[DFT-PBEsol] pristine Ir(111), band of the symmetric C-H stretch of CH3 bonded to C (one mode per cell) at the reacting site after the step Ru(EtCp)2 → C14H17Ru* + H* (Ru(EtCp)2 dissociates at a C-H bond of an ethyl's CH3), 1.0 nm² cell (remark: not checked against measurements; the product may have lower forms): IR intensity per cell with the field normal to the surface = 2.8 km/mol
[DFT-PBEsol] amorphous SiO2 with 4.1 OH per nm², band of the Ru-C stretch of CH bonded to two C and Ru (the higher in wavenumber of 2 such; 2 modes per cell) at the reacting site before the step O-H* + O-Ru(EtCp)* → (O)2Ru* + EtCpH (earlier: Ru(EtCp)(dmpd) binds at O-H and loses dmpd as Hdmpd; dmpd = 2,4-dimethylpentadienyl), 1.5 nm² cell (remark: not checked against measurements; one small patch, and a learned potential made the glass; less sure, as it couples to atoms that were held): IR intensity per cell with the field normal to the surface = 2.8 km/mol
[r2SCAN+rVV10] hydroxylated (-111) face of monoclinic-phase HfO2 with singly coordinated OH at 2.3 nm⁻² and bridging OH at 2.3 nm⁻², band of the C-C stretch of CH bonded to two C and Ru (mixed with the bend of CH bonded to two C and Ru; the higher in wavenumber of 2 such; 2 modes per cell) at the reacting site after the step O-H* + RuCp2 → O-Ru(C5H5)* + CpH, 1.3 nm² cell (remark: not checked against measurements; the product may have lower forms): IR intensity per cell with the field normal to the surface = 0.3 km/mol
[DFT-PBEsol] (0001) surface of β-Si3N4 bearing 6.0 NH2 and 6.0 NH per square nanometer, band of the skeletal bend at C bonded to three C and Ru (mixed with the C-C stretch of CH2 bonded to two C; antisymmetric Ru-C stretch of CH bonded to two C and Ru; the lower in wavenumber of 2 such; one mode per cell) at the reacting site after the step N-H* + Ru(EtCp)(dmpd) → N-Ru(EtCp)* + Hdmpd (dmpd = 2,4-dimethylpentadienyl), 1.5 nm² cell (remark: not checked against measurements; the product may have lower forms; rough, from few k-points): IIR per cell (in-plane, x + y) = 0.5 km/mol
[DFT-PBEsol] bare silicon (001) surface with a 2×1 reconstruction, band of the rock of CH3 bonded to Ge (mixed with the scissor of GeH2 bonded to C and Si; the higher in wavenumber of 2 such; one mode per cell) at the reacting site after the step GeH3CH3(g) → GeH2CH3* + H* (at the two atoms of one dimer (bare Si and bare Si)), 2.4 nm² cell (remark: not checked against measurements; the product may have lower forms): IR intensity per cell with the field normal to the surface = 1.6 km/mol
[r2SCAN+rVV10] Si2N2O (amorphous surface, NH2: 1.7 nm⁻², OH: 3.4 nm⁻², NH: 3.4 nm⁻²), band of the antisymmetric Si-N stretch of NH bonded to two Si (mixed with the Si-N stretch of NH2 bonded to Si; 3 modes per cell), 1.2 nm² cell (remark: not checked against measurements; one small patch, and a learned potential made the glass): IR intensity per cell with the field normal to the surface = 66 km/mol
[rev-vdW-DF2] pristine W(110), band of the skeletal bend at C bonded to three C and Ru (mixed with the rock of CH3 bonded to C; the highest in wavenumber of 3 such; one mode per cell) at the reacting site after the step Ru(dmbd)(CO)3 → Ru(dmbd)(CO)2* + CO* (dmbd = 2,3-dimethylbutadiene), 1.1 nm² cell (remark: not checked against measurements; the product may have lower forms): IR intensity per cell with the field normal to the surface = 0.1 km/mol
[DFT-PBEsol] bare Co(0001), band of the bend of CH bonded to two C and two Co (the lower in wavenumber of 2 such; one mode per cell) at the reacting site after the step aniline → NHPh* + H* (aniline dissociates at a bond to H), 0.8 nm² cell (remark: not checked against measurements; the product may have lower forms): IR intensity per cell with the field normal to the surface = 0.4 km/mol